DFT results

[WC] PdCu2Li2 (space group R-3m), in the PdCu2Zn2 lattice: average DOS within approximately ±0.2 eV of the Fermi level = 0.264 states/eV per atom
[PBEsol+SOC] Ta2CoAl4 (space group Cm): average DOS within approximately ±0.2 eV of the Fermi level = 0.556 states/eV per atom, largest on-site spin moment = 0.483 μB, largest orbital moment magnitude on any atom = 0.044 μB
[rev-vdW-DF2] BiGaAs2 (space group R3m), on the lattice of BiSbAs2: average DOS within approximately ±0.2 eV of the Fermi level = 0.209 states/eV per atom, average Fermi velocity = 4.359 10⁵ m/s
[HSE06] UAl3 (space group Pm-3m), +2.25% uniaxial strain along [001] (remark: not the ground state): average DOS within approximately ±0.2 eV of the Fermi level = 0.385 states/eV per atom, spin polarisation of the electronic states near the Fermi level = 0.79 %, largest on-site spin moment = 2.390 μB, strain energy Es = 4.763 meV per atom, uniaxial tensile stress (negative in compression) = 3.350 GPa
[WC] SrHg3Ga (space group I4mm): average DOS within approximately ±0.2 eV of the Fermi level = 0.449 states/eV per atom
[optPBE-vdW] Hf2ZnNi3Al2 (space group P3m1): average DOS within approximately ±0.2 eV of the Fermi level = 0.509 states/eV per atom
[rMS-RPBEl] LaTa2Sn2 (space group I4/mmm): average DOS within approximately ±0.2 eV of the Fermi level = 0.377 states/eV per atom
[OFR2] TiNbInC (space group P-3m1): average DOS within approximately ±0.2 eV of the Fermi level = 0.329 states/eV per atom
[HSE06] CuAg4 (space group Immm): average DOS within approximately ±0.2 eV of the Fermi level = 0.218 states/eV per atom
[HSEsol] Ti2Mo5Co (space group Pmmm), [100] axis strained uniaxially by +2%: average DOS within approximately ±0.2 eV of the Fermi level = 0.547 states/eV per atom, spin polarisation of the electronic states near the Fermi level = 20.15 %, largest on-site spin moment = 1.802 μB
[LDA] Co2AuSn4 (space group R-3m), pressurized to 10 GPa: average DOS within approximately ±0.2 eV of the Fermi level = 0.459 states/eV per atom
[optB88-vdW] IrAu7 (space group Fm-3m): average DOS within approximately ±0.2 eV of the Fermi level = 0.578 states/eV per atom
[TPSS] RuO2 (space group P42/mnm), +1.5% shear strain between [110] and [001]: average DOS within approximately ±0.2 eV of the Fermi level = 0.535 states/eV per atom
[GGA-PBEsol] TiZr3Rh4 (space group Pmmm): average DOS within approximately ±0.2 eV of the Fermi level = 0.936 states/eV per atom
[vdW-DF3-opt2] LaCoSi2 (space group Cmcm), in the LaRhSi2 lattice: average DOS within approximately ±0.2 eV of the Fermi level = 0.632 states/eV per atom
[PBEsol+D3(BJ)] LaAgSbF (space group P4/nmm), [001] axis strained uniaxially by -3%: average DOS within approximately ±0.2 eV of the Fermi level = 0.035 states/eV per atom
[optB86b-vdW] Ta4Ru5 (space group I4/mmm): average DOS within approximately ±0.2 eV of the Fermi level = 0.818 states/eV per atom
[HISS] B2 VRu, pressurized to 8 GPa: average DOS within approximately ±0.2 eV of the Fermi level = 1.090 states/eV per atom, average Fermi velocity = 4.419 10⁵ m/s
[r²SCAN] BaAu2AlGa (space group Pmm2), +3.6% shear, axes [010] and [001]: average DOS within approximately ±0.2 eV of the Fermi level = 0.551 states/eV per atom, strain energy Es = 2.495 meV per atom, shear stress σs = 0.967 GPa
[GGA-PBEsol] HfRh5 (space group Cmmm): average DOS within approximately ±0.2 eV of the Fermi level = 1.149 states/eV per atom
[SCAN] TiRu4Ge3 (space group Pmmm): average DOS within approximately ±0.2 eV of the Fermi level = 0.189 states/eV per atom
[r²SCAN] Fe7Pt (space group I4/mmm): average DOS within approximately ±0.2 eV of the Fermi level = 0.391 states/eV per atom, spin polarisation of the electronic states near the Fermi level = -35.11 %, Voigt–Reuss–Hill shear modulus = 79.13 GPa, aggregate Young's modulus Y (VRH) = 209.0 GPa, C11 = 311.4 GPa, C12 = 107.2 GPa
[vdW-DF3-opt1] Al5N2P2As (space group I-4m2), in the Al5N2P2Sb lattice: average DOS within approximately ±0.2 eV of the Fermi level = 0.085 states/eV per atom
[LDA] Ni6CuGe (space group P-6m2): average DOS within approximately ±0.2 eV of the Fermi level = 1.401 states/eV per atom, spin polarisation of the electronic states near the Fermi level = -27.09 %, largest on-site spin moment = 0.196 μB
[LDA] cubic Laves phase UAl2, [001] axis strained uniaxially by +2.4%: average DOS within approximately ±0.2 eV of the Fermi level = 1.861 states/eV per atom, spin polarisation of the electronic states near the Fermi level = 25.12 %, largest on-site spin moment = 1.573 μB, strain energy Es = 6.305 meV per atom, uniaxial tensile stress (negative in compression) = 4.732 GPa
[rMS-RPBEl] Mo5Ni4 (space group I4/mmm), [110] axis strained uniaxially by +2%: average DOS within approximately ±0.2 eV of the Fermi level = 0.942 states/eV per atom
[r²SCAN] CoPtNi2Cu4 (space group I4mm): average DOS within approximately ±0.2 eV of the Fermi level = 0.692 states/eV per atom, spin polarisation of the electronic states near the Fermi level = -39.42 %, C11 = 178.5 GPa, C12 = 233.1 GPa, C13 = 161.4 GPa, C33 = 226.7 GPa
[PBEsol+SOC] Pb2CoSbO6 (space group Fm-3m): average DOS within approximately ±0.2 eV of the Fermi level = 0.594 states/eV per atom, largest on-site spin moment = 2.763 μB, largest orbital moment magnitude on any atom = 0.116 μB
[HSE06] Au4CuBi4 (space group I-42m), pressurized to 2 GPa: average DOS within approximately ±0.2 eV of the Fermi level = 0.393 states/eV per atom
[optB88-vdW] Sr2RuRhO6 (space group R-3): average DOS within approximately ±0.2 eV of the Fermi level = 0.260 states/eV per atom, spin polarisation of the electronic states near the Fermi level = 8.72 %, largest on-site spin moment = 1.630 μB
[TM] Fe3Co3Pd2 (space group P4mm), pressurized to 6 GPa: average DOS within approximately ±0.2 eV of the Fermi level = 0.565 states/eV per atom, spin polarisation of the electronic states near the Fermi level = -48.88 %, largest on-site spin moment = 2.884 μB
[HSE06] Hf (space group Im-3m): average DOS within approximately ±0.2 eV of the Fermi level = 1.692 states/eV per atom, average Fermi velocity = 4.303 10⁵ m/s